Crystal & Space group & System & Functional & Remark & Quadrupole coupling eQVzz/h of ⁹¹Zr [MHz] & Field-gradient asymmetry η & Net spin on the atom (in its Voronoi cell) [electrons] & Net s spin on the atom (in its PAW sphere) [electrons] & Net d spin on the atom (in its PAW sphere) [electrons] \\
\hline
HfZrO$_{4}$ & Pc, monoclinic & lanthanum-on-hafnium substitution adjacent to a lanthanum-on-zirconium substitution (LaHf–LaZr), polar orthorhombic phase, Hf and Zr in alternate (001) planes, charge -1, spin 1/2, about C1 symmetry, nucleus: Zr with 7 O at 2.03 to 2.26 Å, 2.26 Å from the atom with the most spin & hybrid DFT (HSE06) & this charge is never the stable one; the defect's images may have set the spin's place & -34.7 & 0.38 & -0.004 & -0.001 & -0.004 \\